Calculated properties

We ran r²SCAN on HSE06 geometries on the Ta-vacancy pair (TaHf–VO) in HfO4Zr (space group Pc, no. 7) (polar orthorhombic phase, Hf and Zr in alternate (001) planes, charge 0, spin 1/2, on the O site with 2 Hf and 2 Zr at a mean 2.19 Å, about C1 symmetry, nucleus: Ta with 6 O at 2.03 to 2.18 Å, part of the defect and with the most spin) (remark: transition-metal guests' couplings missed their lab check; the orbital term is left out, and may be large; the isotropic part lacks core polarization; in a test radical the isotropic part was over 25% off the all-electron value) and found that its ¹⁸¹Ta anisotropic hyperfine parameter b (A∥ = a + 2b) is -45.4 MHz.

When La on Hf's site next to Ta on Hf's site in HfO2 (space group Pca21) (charge -1, spin 1/2, about C1 symmetry, nucleus: Ta with 7 O at 1.94 to 2.26 Å, part of the defect and with the most spin) is calculated with DD-PBE0 on HSE06 geometries (remark: transition-metal guests' couplings missed their lab check; the electron may be partly the host's own; the orbital term is left out, and may be large; the isotropic part lacks core polarization), the ¹⁸¹Ta anisotropic hyperfine parameter b (A∥ = a + 2b) is 75.1 MHz.

When the Hf-Ta pair (HfZr–TaZr) in monoclinic O2Zr (space group P21/c, no. 14) (charge 0, spin 1/2, about C1 symmetry, nucleus: Ta with 7 O at 2.01 to 2.24 Å, part of the defect and with the most spin) is calculated with DD-PBE0 on HSE06 geometries (remark: transition-metal guests' couplings missed their lab check; the orbital term is left out, and may be large; the isotropic part lacks core polarization), the ¹⁸¹Ta anisotropic hyperfine parameter b (A∥ = a + 2b) is 78.0 MHz.